{"compound": "amorphous SiO2 surface bearing 4.1 OH groups per nm²", "system": "tricarbonyl(trimethylenemethane)ruthenium adsorbed on a full inhibitor layer of pivalic acid (bound by tBuCOOH + OH* → C5H9O2* + H2O; 2.8 per nm²), 1.45 nm² cell", "method": "HSE06-D3(BJ)//r²SCAN+rVV10", "remark": "not checked against measurements; one patch of a glass that a learned potential made; the slab has a lower form", "molecular adsorption energy (negative if bound) [eV]": -0.64}